DFT results

Formula  Space group  Method  Energy of formation [eV/atom]  experimental value
RuScGe  P$\bar{6}$2m, #189  r2SCAN meta-GGA  -0.85  -
CuGd$_{3}$O$_{6}$  P$\bar{1}$, #2  DFT (PBEsol)  -2.80  -
Sr3Ge2N2  P21/m  r2SCAN meta-GGA  -0.81  -
CrMg$_{3}$N$_{4}$  Pmn2$_{1}$, #31  r2SCAN meta-GGA  -0.88  -
CdSnAsP  Cc  r2SCAN meta-GGA  -0.19  -
ErAuAl4Ge2  R-3m  r2SCAN meta-GGA  -0.50  -
W$_{2}$SrO$_{6}$  Pnma, #62  r²SCANh  -2.52  -
Cu$_{3}$SbTe$_{4}$  I$\bar{4}$2m, #121  r²SCAN+rVV10  -0.06  -
BiCd$_{2}$O$_{6}$As  Cmc2$_{1}$, #36  r2SCAN meta-GGA  -1.41  -
CuZr$_{2}$Ge$_{2}$  C2/m, #12  r2SCAN meta-GGA  -0.72  -
MgP$_{2}$  Pna2$_{1}$, #33  r2SCAN meta-GGA  -0.48  -
Mg2SeS  R-3m  r2SCAN meta-GGA  -1.56  -
Li5BiO5  C2/m  r2SCAN meta-GGA  -1.77  -
GaFeCuO$_{4}$  Imma, #74  r²SCAN+U  -1.54  -
ZnAlSbSe  R3m  HSE06+D3  -0.48  -
forsterite (magnesium orthosilicate)  Pnma, #62  r²SCANh  -3.10  formation enthalpy -2170.4 kJ/mol (olivine, 298.15 K)